{"formula": "Rb4HCl2Br", "sg": "P2/m", "case": "+1% uniaxial strain along [100]", "xc": "GW (G₀W₀@HSE06)", "computed direct band gap [eV]": 6.521}
{"formula": "Ga3AlP2Sb2", "sg": "C2", "xc": "PBEsol", "remark": "doubtful", "low-frequency dielectric constant": 15.2}